## HfO₂(1̄11) (monoclinic, clean surface), one impact of a neutral 15 eV Ar atom, incident along the normal, aimed at a point 0.1 Å from the highest atom, which is O, on a line that passes 0.10 Å from O at the top and 1.82 Å from Hf 0.9 Å below the top, slab at 0 K, at the moment of the greatest force on the projectile
RPBE on r2SCAN geometries results
remark: not checked against measurements; one trajectory, not a mean
potential energy relative to the slab at rest and the projectile at infinity: 6.99 eV

## clean W(100), one impact of a neutral 8 eV He atom, incident along the normal, on a line that passes 0.90 Å from W at the top and 1.31 Å from W 1.5 Å below the top, slab at 0 K, at the moment of the greatest force on the projectile
RPBE on r2SCAN geometries results
remark: not checked against measurements; one trajectory, not a mean
potential energy relative to the slab at rest and the projectile at infinity: 6.13 eV

## bare Pt(111), one impact of a neutral 6.8 eV Xe atom, incident at 45° from the normal, on a line that passes 1.31 Å from Pt at the top and 1.61 Å from Pt at the top, slab at 0 K, at the moment of the greatest force on the projectile
r2SCAN+rVV10 on r2SCAN geometries results
remark: not checked against measurements; one trajectory, not a mean
potential energy relative to the slab at rest and the projectile at infinity: 2.28 eV

## Si(100)-(2×1) with F-saturated dimers (1 F on each dimer Si), one impact of a neutral 25 eV Ar atom, incident along the normal, aimed at a point 0.1 Å from the middle of the widest gap between the top atoms, on a line that passes 1.89 Å from Si 1.2 Å below the top and 0.15 Å from Si 2.5 Å below the top, slab at 0 K, at the moment of the greatest force on the projectile
RPBE on r2SCAN geometries results
remark: not checked against measurements; one trajectory, not a mean
potential energy relative to the slab at rest and the projectile at infinity: 14.40 eV

## clean Cu(111), one impact of a neutral 25 eV O atom, at normal incidence, aiming point 0.1 Å from the highest Cu atom, line of incidence 0.10 Å from surface Cu and 1.36 Å from Cu at a depth of 2.1 Å, substrate at 0 K, when the force on the projectile peaks
RPBE on r2SCAN geometries results
remark: not checked against measurements; one trajectory, not a mean
potential energy relative to the slab at rest and the projectile at infinity: 20.43 eV

## (0001) facet of a graphite crystal, one impact of a neutral 14 eV Ar atom, angle to normal: 60°, impact parameters: 1.79 Å and 1.37 Å (two top-layer C atoms), slab temperature: 0 K, time: at max. force on projectile
RPBE on r2SCAN geometries results
remark: not checked against measurements; one trajectory, not a mean
potential energy relative to the slab at rest and the projectile at infinity: 2.95 eV